Computed values

C (Fd-3m), cleavage fracture on (311) planes, cleaved between atomic layers spaced 0.80 Å apart
functional: r²SCAN
bonds cut per unit area of the cleavage plane: 28.6 per nm²
constrained (uniaxial-strain) modulus M normal to the plane: 1174 GPa

4H-CSi, Al_Si-Be_Si, 4H polytype, charge 0, spin 1/2, on the hexagonal site of Si and the quasi-cubic site of Si, about Cs symmetry, nucleus: C with 1 Be at 1.80 Å and 3 Si at 1.87 to 1.89 Å, 3.16 Å from the atom with the most spin
functional: HSE06
remark: the ground state is unsure; may be spin-contaminated; rough, as it's sensitive to the k-mesh
A_iso(¹³C): 18.3 MHz
dipolar part of the ¹³C hyperfine interaction, (A∥ − A_iso)/2: 7.10 MHz

HfO2(-111) (monoclinic phase, bare surface), top Hf atom (originally bonded to 6 O) carrying 3 dmae (the surface has 3 H on its O atoms; dmae = 2-dimethylaminoethoxide), surface unit cell of 1.31 nm²
functional: r2SCAN+rVV10
remark: a state may be metastable; crowded by its periodic images
Bader net atomic charge (NAC) of Hf: 2.73 e
sum of the Bader charges of the ligands: -2.07 e
Hf atom outward displacement: 0.15 Å
minimum Hf-surface bond length: 2.03 Å
number of bonds still linking the Hf atom to the surface: 4

isolated hydrogen atom adsorbed on pristine monoclinic ZrO2(-111)
functional: transition-state theory on HSE06//r2SCAN+rVV10 with r2SCAN+rVV10's prefactor
remark: the same calculation in r2SCAN+rVV10 missed its lab check on barriers; it may desorb before it hops; the saddle lies beneath the surface
single-path hopping rate in the second most favourable direction at 25 °C: 6.9e-21 s⁻¹
single-path hopping rate in the second most favourable direction at 100 °C: 3.2e-14 s⁻¹
single-path hopping rate in the second most favourable direction at 250 °C: 1.2e-06 s⁻¹
single-path hopping rate in the second most favourable direction at 400 °C: 0.020 s⁻¹

amorphous In-Zn oxide (In:Zn = 1:1), O atom (bonded to 1 In and 3 Zn; 3.87 Å from the defect) at an O vacancy (charge +2; the missing O was bonded to 2 In and 2 Zn; nearest metals In at 2.2 Å, Zn at 2.3 Å, Zn at 2.5 Å, In at 2.7 Å and Zn at 2.9 Å)
functional: r²SCAN
remark: such values missed their lab check; a learned potential made the glass; includes a lasting rearrangement of the glass
electric quadrupole coupling constant C_Q of the O-17 nucleus: -2.50 MHz
η_Q: 0.56

bare siloxane-reconstructed α-quartz SiO2(0001), etch step (*O)SiF3 + HF(g) → *OH + SiF4(g) (HF breaking the last Si-O back bond; once the site has reacted with 3 HF), 1.44 nm² supercell
functional: RPBE//r2SCAN+rVV10
remark: r2SCAN+rVV10 missed its lab check on barriers
activation energy E_a with respect to the adsorbed reactant state: 0.97 eV
E(TS) − E(separated reactants): 1.07 eV
energy barrier for the back reaction from the adsorbed product complex: 1.52 eV
ΔE_overall (maximum of later-state minus earlier-state energy, incl. desorption): 1.07 eV

amorphous InZnO_x (In/Zn = 2/1), O atom (bonded to 3 In and 1 Zn; 3.04 Å from the defect) at interstitial H (charge -1; as a hydroxyl; nearest metals In at 2.5 Å, Zn at 2.5 Å, In at 2.6 Å, In at 2.7 Å and In at 3.0 Å)
functional: LAK on r2SCAN geometries
remark: such values missed their lab check; a learned potential made the glass; it may ionize in a larger cell; metals trap two of the electrons, and in HSE06 such forms are almost never as stable as charge +1
electric quadrupole coupling constant C_Q of the O-17 nucleus: 3.22 MHz

β-Si3N4(0001) with 6.0 OH and 6.0 NH per nm², etch step (*N)2(*NH)Si(OH) + HF(g) + NH3(g) → (*N)(*NH)SiF(OH) + *NH + NH3(g) (HF breaking the Si-N back bond (to *N), with NH3 as the proton's relay), 1.50 nm² cell
functional: HSE06-D3(BJ)//r2SCAN+rVV10 with a CCSD(T) cluster correction
remark: not checked against measurements; the surface is metastable, as it has a lower form
overall reaction energy (isolated reactants to isolated products): 0.06 eV
reaction energy from separated reactants to adsorbed products: -0.23 eV